1. ZnFeSnO4 (P4122): r²SCAN+U energy above hull 0.0 meV/atom, density 6.14 g/cm³, formation energy with spin-orbit coupling -1.747 eV/atom